At the PBEsol level, Ge₂SiN₄ (space group P2₁/m) shows a shortest N–neighbor distance in the first coordination shell of 1.730 Å and a maximum distance from N to its first-shell neighbors of 1.856 Å.